Task: estimate the r²SCAN result for CuAu-ordered Ga0.5Al0.5As (P-4m2).
Answer: hydrogenic donor ionization energy E_D 17.3 meV, donor Bohr radius 35.2 Å and static relative permittivity ε_r screening a point charge 11.7

Task: estimate the r2SCAN+rVV10 result for the (0001) surface of Th5RuSb3 (P63/mcm).
Answer: specific surface energy 1.35 J/m^2

Task: estimate the r2SCAN+rVV10 result for Cu8Mg16In7MoSe32 (P1).
Answer: E_f -0.92 eV per atom

Task: estimate the r2SCAN+rVV10 result for Rb3InAs2 (Ibam).
Answer: compression modulus 17 GPa